Computed values

crystal & space group & method & ρλ figure of merit along the worst transport axis [×10⁻¹⁶ Ω m²] & transport spin polarization [%] \\
\hline
ScSr2O4 & I4/mmm, No. 139 & r²SCAN & 53.3 & -100 \\